Computed values

| Compound | Space group | System | Theory | Result | measured |
|---|---|---|---|---|---|
| Al1 Mn1 Os1 | P4/nmm, tetragonal | uniaxial strain ∥ [100]: -1% | DFT-HSE06 | lowest optical phonon at the zone centre (negative if imaginary) 126.6 cm⁻¹ | - |
| Ca2PtO4 | Cmmm | - | SG4 | calculated smallest direct gap 1.601 eV | - |
| ordered Hf₀.₅Zr₀.₅S₂ | P2/m, monoclinic | uniaxial strain ∥ [010]: -3% | HSE06+D3 | lowest optical phonon at the zone centre (negative if imaginary) 15.21 cm⁻¹ | - |
| hawleyite (CdS) | - | uniaxial strain ∥ [111]: +1.5% | QSGW | calculated band gap 2.59 eV | unstrained CdS (sphalerite, F-43m): band gap 2.42 eV (298 K) |
| Ag2 Ru1 Sc3 | P4/mmm, tetragonal | - | MS-B86bl | volume 18.9 Å³ per atom | - |
| C1 N2 Ta1 Zr2 | I4mm, tetragonal | - | DFT-r2SCAN | density 9.429 g/cm³; mean distance to the nearest neighbour 2.234 Å; lattice constant a 3.222 Å; lattice constant c 13.69 Å; mean distance from the Ta site to its 6 nearest neighbours 2.258 Å | - |
| AcScTeO6 | P312 | -1% uniaxial strain along [0001] | PBEsol+D3(BJ) | energy relative to the unstrained cell 0.472 meV/atom; uniaxial stress, positive in tension -1.053 GPa | - |
| In6 Mg1 Zr1 | P4/mmm, tetragonal | - | PET-MAD-S 1.6 (machine-learned potential) | bulk modulus 55 GPa | - |